First-principles data

formula; symmetry; functional; single-crystal elastic constant C44 [GPa]; Hill-averaged Poisson ratio; aggregate compressional wave velocity V_P [km s⁻¹]; transverse wave speed c_T in a polycrystalline solid [km s⁻¹]; θ_D^el [K]
ordered HgS0.25Se0.5Te0.25; R3m; DFT (PBEsol); 12.12; 0.371; 2.934; 1.327; 144.5
CuGa3Sb2Se2; P-4m2; DFT (PBEsol); 36.05; 0.296; 4.133; 2.224; 253.0